DFT results

| Compound | Space group | System | Functional | Theoretical band gap after complete Li removal [eV] |
|---|---|---|---|---|
| LiCoPO4 | Pnma | element: Li | r²SCAN+U | 1.62 |